First-principles data

Formula	Space group	Case	Method	Metastable (+2/+1) double donor level above the valence band [eV]	Metastable (+2/+1) double donor level below the conduction band [eV]	Metastable (+1/0) donor level above the valence band [eV]	Metastable (+1/0) donor level below the conduction band [eV]	Metastable (0/−1) acceptor level above the valence band [eV]	Metastable (0/−1) acceptor level below the conduction band [eV]
monoclinic HfO2	P21/c	F on O's site next to interstitial H	HSE06	5.30	0.39	2.23	3.45	5.64	0.05